Calculated properties

## BaLaTe2 (space group R-3m), +2% biaxial strain in the (0001) plane, other dimensions held
r²SCAN results
min. optical phonon freq. at Γ (imag. as negative): 77.17 cm⁻¹

## MgCd2S3 (space group Cmc21)
GGA-PBEsol results
min. optical phonon freq. at Γ (imag. as negative): 46.80 cm⁻¹
mean high-frequency relative permittivity: 5.341
n∞ (orientational average): 2.311

## Sc3Zn2Ge (space group P-3m1)
r²SCAN results
min. optical phonon freq. at Γ (imag. as negative): 107.0 cm⁻¹

## HgCd4Se4Te (space group Imm2)
HSE06 results
min. optical phonon freq. at Γ (imag. as negative): 27.14 cm⁻¹

## cadmium(II) oxide (CdO) (space group I4/m), uniaxial [100] strain of +3.6%
r²SCAN results
min. optical phonon freq. at Γ (imag. as negative): 40.38 cm⁻¹

## Sn3ZnSe4 (space group Amm2), lattice fixed to that of Cd3ZnSe4
r²SCAN results
min. optical phonon freq. at Γ (imag. as negative): -83.81 cm⁻¹

## LiYSn2 (space group I4/mmm)
PET-OMat-S (machine-learned potential) results
min. optical phonon freq. at Γ (imag. as negative): 83.29 cm⁻¹

## CsRb3K2As2 (space group P3m1), -1% uniaxial strain along [0001]
SevenNet-0 (machine-learned potential) results
min. optical phonon freq. at Γ (imag. as negative): 37.01 cm⁻¹

## AgAuIn2Bi2 (space group F222)
vdW-DF-C09 results
min. optical phonon freq. at Γ (imag. as negative): 35.43 cm⁻¹

## Ba2Au2SnSbGe4 (space group Amm2)
HSE06 results
min. optical phonon freq. at Γ (imag. as negative): 52.13 cm⁻¹

## KNaZn2P2 (space group P4mm)
PET-OMat-S (machine-learned potential) results
min. optical phonon freq. at Γ (imag. as negative): 98.98 cm⁻¹

## L12 Ag3In, +1.8% shear, axes [110] and [001]
r²SCAN results
min. optical phonon freq. at Γ (imag. as negative): 88.63 cm⁻¹

## Li5NBr2 (space group Immm), +1.12% shear, axes [010] and [100]
PET-OMat-S (machine-learned potential) results
min. optical phonon freq. at Γ (imag. as negative): 78.83 cm⁻¹

## rock salt zirconium monocarbide (space group Fm-3m), uniaxial [111] strain of +1%
SG4 results
min. optical phonon freq. at Γ (imag. as negative): 439.7 cm⁻¹

## WMoSiGe3 (space group Cm), uniaxial [100] strain of +0.5%
MACE-MPA-0 (machine-learned potential) results
min. optical phonon freq. at Γ (imag. as negative): 121.8 cm⁻¹

## Ba2IrNi (space group R3m)
rVV10 results
min. optical phonon freq. at Γ (imag. as negative): 54.81 cm⁻¹

## Al2BPAs2 (space group P3m1), under 12 GPa
GGA-PBEsol results
min. optical phonon freq. at Γ (imag. as negative): 35.13 cm⁻¹

## HfSnO4 (space group Cmmm)
r²SCAN results
min. optical phonon freq. at Γ (imag. as negative): 121.2 cm⁻¹
Tr(κL)/3 at 300 K: 32.74 W/(m K)
average lattice thermal conductivity of the isotopically pure crystal at 300 K: 33.35 W/(m K)

## Mo7Al (space group Cmmm)
PET-OMat-S (machine-learned potential) results
min. optical phonon freq. at Γ (imag. as negative): 129.7 cm⁻¹

## AuS2Br (space group C2221)
BEEF-vdW results
min. optical phonon freq. at Γ (imag. as negative): 29.84 cm⁻¹

## MgAg2Cu (space group I4/mmm), under biaxial strain of -2.4% in the (110) plane
GGA-PBEsol results
min. optical phonon freq. at Γ (imag. as negative): 98.99 cm⁻¹

## Zn2Hg3Te5 (space group I-4m2)
r²SCAN results
min. optical phonon freq. at Γ (imag. as negative): 17.00 cm⁻¹

## CoSi (space group Pnma), +1.2% biaxial strain in the (001) plane
MACE-MPA-0 (machine-learned potential) results
min. optical phonon freq. at Γ (imag. as negative): 156.9 cm⁻¹

## Ba2Pb2As2O (space group I4/mmm)
SOGGA results
min. optical phonon freq. at Γ (imag. as negative): -38.41 cm⁻¹

## HgZn4SeTe4 (space group Cm), ε_biax = +1.5% in the (001) plane, all other strains zero
PET-OMAD-S (machine-learned potential) results
min. optical phonon freq. at Γ (imag. as negative): 26.34 cm⁻¹

## CsCl-type ruthenium aluminide, ε_biax = +1.5% in the (110) plane, all other strains zero
vdW-DF3-opt2 results
min. optical phonon freq. at Γ (imag. as negative): 284.1 cm⁻¹

## TiCoSi (space group P-62m), uniaxial [11-20] strain of +2.4%, laterally clamped
r²SCAN results
min. optical phonon freq. at Γ (imag. as negative): 96.12 cm⁻¹

## Pt8B3C (space group P4/mmm)
r²SCAN results
min. optical phonon freq. at Γ (imag. as negative): -202.0 cm⁻¹

## In5NP3As (space group Imm2)
PET-OMAD-S (machine-learned potential) results
min. optical phonon freq. at Γ (imag. as negative): 45.57 cm⁻¹
Tr(κL)/3 at 300 K: 15.03 W/(m K)
average lattice thermal conductivity of the isotopically pure crystal at 300 K: 15.06 W/(m K)

## LaCoSb2 (space group P4/nmm)
GGA-PBEsol results
min. optical phonon freq. at Γ (imag. as negative): 62.98 cm⁻¹

## CsNaOsO4 (space group I-4)
GGA-PBEsol results
min. optical phonon freq. at Γ (imag. as negative): 69.68 cm⁻¹

## Sb2Se2Te (space group R-3m), uniaxial [11-20] strain of -1%
rVV10 results
min. optical phonon freq. at Γ (imag. as negative): 41.55 cm⁻¹